{"compound": "Bi solute at the Σ9(221)[1-10] STGB in fcc Al", "system": "A = 0.96 nm² per solute", "method": "r2SCAN", "remark": "not checked against measurements", "E_seg^FS (substitutional site in bulk Al → most stable site on either fracture surface, negative = bound) [eV]": -2.71}